Calculated properties

Within PET-OMat-S (machine-learned potential), the (001) surface plane of Au₂Al in #62 (17.7 Å film) is found to have a surface energy of 1.0 J/m2.
The (11-20) surface of FeCo3Pd2 in P-3m1 (7.8 Å film) was studied in DFT (PBEsol), where its density of states within about 0.2 eV of the Fermi level equals 1.132 states/eV per atom, its spin polarisation near the Fermi level equals -71.65 % and its largest spin moment on one atom equals 2.929 μB.
Within DFT (PBEsol), the (110) surface plane of zircon-type HoPO₄ (4.9 Å film) is found to have an ionization energy of 6.7 eV.
A neutral V_Ga center (site 1 of 4) in Sc₂TiGa₉ in #123 (24-atom cell) was studied in HISS, where its density of states within about 0.4 eV of the Fermi level equals 0.285 states/eV per atom.